DFT results

formula  space group  case  functional  remark  theoretical bandgap [eV]  experiment
cubic InCaBr₆  Fm-3m  -  LDA  -  0.0  -
orthorhombic Fe₂AgSbTe₄  Aem2  -2.4% (001) biaxial strain  HSE06  doubtful  0.3  -
orthorhombic CdS  Cmcm  -  r²SCAN+rVV10  -  0.8  CdS (P63mc): band gap = 2.42 eV (bulk)
tetragonal In₂Ir₂Ca  I4/mmm  initialized in the I4/mmm phase  rMS-RPBEl  -  0.0  -
monoclinic Ti₅VC₆  C2/m  -  SCAN  -  0.0  -
CdCuZn2Se4  I-42m  on the lattice of MgCuZn2Se4  HSE06  -  0.0  -
orthorhombic ZnSn₂PbTe₄  Pmm2  -  r²SCAN  -  0.0  -
HfSnPt2S8  C2/m  C2/m order with 67% unlike pairs  HSE06  -  1.5  -
CoGa2S4  I-4  spins parallel  HSE06  -  2.7  -
tetragonal PtPd₂Yb  P4/mmm  -1.6% (001) biaxial strain  HSE06  -  0.0  -
C3H3BrN2O3  P21/m  at 6 GPa  CAM-B3LYP  -  6.8  -
tetragonal Pd₁₈Ta₂Cd₃Mg  I4mm  -  r²SCAN  -  0.0  -